DFT results

InScY$_{2}$Ba$_{4}$Se$_{10}$ in Cm, No. 8 | r2SCAN | hole conductivity effective mass (directional harmonic mean): 0.520 m_0
YAgSTe in R3m, No. 160 | SCAN | hole conductivity effective mass (directional harmonic mean): 0.262 m_0